DFT results

With PBE0-D3(BJ) on r2SCAN+rVV10 geometries, we obtain for one He atom in vitreous LaAlO₃ (at one cell's bottleneck, in a ring of 2 Al, 2 La and 4 O atoms, centred 1.79 Å from the nearest atom of the undisturbed glass, closest contact He to O 2.08 Å) (remark: not checked against measurements; a learned potential made the glass) an activation energy of permeability (peak of the lowest-barrier path across the glass, gas-phase reference) of 0.97 eV and an overall diffusion barrier along the optimal minimum-energy path (MEP) through the glass, referenced to the lowest-energy site of 0.88 eV.
With r2SCAN on r2SCAN+rVV10 geometries, we obtain for one N2 molecule in vitreous Ga₂O₃ (at one cell's bottleneck, in a ring of 5 Ga and 5 O atoms, centred 1.44 Å from the nearest atom of the undisturbed glass, closest contact N to Ga 2.26 Å) (remark: not checked against measurements; a learned potential made the glass; bonds of the glass change; for the intact gas, which may also react with the glass; a lower path may be missing) an activation energy of permeability (peak of the lowest-barrier path across the glass, gas-phase reference) of 4.17 eV and an overall diffusion barrier along the optimal minimum-energy path (MEP) through the glass, referenced to the lowest-energy site of 2.93 eV.
Calculations on one He atom in vitreous In₂O₃ (at one cell's bottleneck, in a ring of 4 In and 4 O atoms, centred 1.68 Å from the nearest atom of the undisturbed glass, closest contact He to O 2.03 Å) with PBE0-D3(BJ) on r2SCAN+rVV10 geometries (remark: not checked against measurements; a learned potential made the glass; a lower path may be missing) yield an activation energy of permeability (peak of the lowest-barrier path across the glass, gas-phase reference) of 2.00 eV and an overall diffusion barrier along the optimal minimum-energy path (MEP) through the glass, referenced to the lowest-energy site of 1.51 eV.
Calculations on one Kr atom in vitreous InGaZnO₄ (closest guest–host pair Kr···Zn at 2.53 Å, in one cell's bottleneck centred 0.84 Å from the nearest atom of the glass without the guest) with PBE0-D3(BJ) on r2SCAN+rVV10 geometries (remark: not checked against measurements; a learned potential made the glass; bonds of the glass change; the gas only turns or shifts at the saddle; one of the path's saddles is unconfirmed, so the barrier may be too low; a lower path may be missing) yield an activation energy of permeability (peak of the lowest-barrier path across the glass, gas-phase reference) of 5.03 eV and an overall diffusion barrier along the optimal minimum-energy path (MEP) through the glass, referenced to the lowest-energy site of 2.85 eV.